{"compound": "zinc-blende GaAs", "space_group": "F-43m", "system": "Ba on Ga's site", "method": "r²SCAN with HSE06 band edges", "(+/0) level relative to the valence band maximum [eV]": 0.28, "donor ionization energy (+/0) [eV]": 1.07, "acceptor ionization energy (0/-) [eV]": 0.62, "(0/-) level's depth below the conduction band minimum [eV]": 0.73}
{"compound": "SrB₂S₄", "space_group": "P2₁/c", "system": "N-for-S substitution, Wyckoff 4e, x = 0.47, y = 0.2, z = 0.06", "method": "r²SCAN with HSE06 band edges", "acceptor ionization energy (0/-) [eV]": 0.78, "(0/-) level's depth below the conduction band minimum [eV]": 3.04}